Computed values

* Pt3Ag2 (space group P1), neutral Ag vacancy (site 3 of 4), 30-atom cell, Pt-rich: MS-B86bl (remark: doubtful: it includes the strain energy of another functional's geometry) formation energy 1.41 eV
* (101̄1)-oriented NiMnSe₃ surface (space group R3̄, No. 148), 10.1 Å film: PBEsol work function 5.19 eV
* Fr₂HCl (space group R3̄m, No. 166), neutral native Fr interstitial, 28-atom cell: SOGGA (remark: doubtful: the moment doesn't fit the electron count, so bands are partly filled on this k-mesh) net spin moment of the cell 0.750 μB, largest spin moment on one atom 0.024 μB
* Bi₂AgS₃F (space group P2₁/m, No. 11), P-on-S substitution (6-fold site), 1 in 12: LDA substitution energy 1.43 eV
* AcOBr (actinium oxybromide) (space group P4/nmm, No. 129), (100) surface plane, 8.5 Å film: HSE12 electron affinity 1.33 eV
* (110)-oriented IrW surface (space group P4/mmm, No. 123), 11.7 Å film: r2SCAN+SOC work function 4.81 eV
* LaVO3, (100) film, about 8 Å thick, with S for the outermost O: PBEsol+DMFT largest lasting moment of a d shell in the paramagnet 1.870 μB, largest instantaneous moment of a d shell 2.167 μB
* Ca2BiSb (space group R3m), (11-20) surface, 4.9 Å film: LDA electron affinity 3.90 eV
* (010)-oriented MnZrGe surface (space group Pnma, No. 62), 3.7 Å film: SCAN+rVV10 calculated band gap 0.00 eV
* ZnV₉Si₁₇ (space group C2, No. 5): optB88-vdW density of states within about 0.4 eV of the Fermi level 0.464 states/eV per atom
* ordered CuGaSe₀.₅Te₁.₅ (space group C2, No. 5), Hg-on-Ga substitution, 1 in 8: PBEsol+D3(BJ) (remark: doubtful: it includes the strain energy of another functional's geometry) substitution energy 0.81 eV
* CuCo₃Nb₂ (space group Ama2, No. 40): vdW-DF2 density of states within about 0.4 eV of the Fermi level 1.557 states/eV per atom, spin polarisation near the Fermi level -4.98 %, largest spin moment on one atom 0.480 μB
* Y₈GeP₃S₄ (space group R3̄m, No. 166), neutral vacancy on the S sublattice (site 1 of 2), 32-atom cell: r2SCAN density of states within about 0.4 eV of the Fermi level 0.285 states/eV per atom
* Ti₅Te₄ (space group I4/m, No. 87), Cr-on-Ti substitution (12-fold site), 1 in 15: HSE06 density of states within about 0.4 eV of the Fermi level 0.530 states/eV per atom
* ordered In₀.₈₇₅Al₀.₁₂₅As₀.₆₂₅Sb₀.₃₇₅ (space group Pm, No. 6): HISS calculated widest gap near the Fermi level 0.661 eV, calculated gap between filled and empty levels 0.661 eV
* ordered Sn₀.₆Ge₀.₄Se₂ (space group C2/m, No. 12): rVV10 density of states within about 0.4 eV of the Fermi level 0.358 states/eV per atom, shear modulus (Hill average) 14.91 GPa, Young's modulus (Hill average) 39.35 GPa, Poisson's ratio (Hill average) 0.320